TiIrZnGa (space group F-43m); r2SCAN (remark: has imaginary modes; without LO-TO splitting); ω_max(Γ): 257 1/cm
Ag₄FeF₈ (space group C2/m); r2SCAN+U (remark: has imaginary modes; without LO-TO splitting); ω_max(Γ): 485 1/cm
La₁₀Si₈O₃ (space group P6/mmm); r2SCAN (remark: has imaginary modes; without LO-TO splitting); ω_max(Γ): 413 1/cm
SbAsS₃ (space group Pnma); r2SCAN+rVV10 (remark: has imaginary modes; without LO-TO splitting); ω_max(Γ): 378 1/cm